Calculated properties

crystal & symmetry & functional & formation energy [eV/atom] \\
\hline
GaAlPd5Ag & No. 107 & PET-OMat-S (machine-learned potential) & -0.5 \\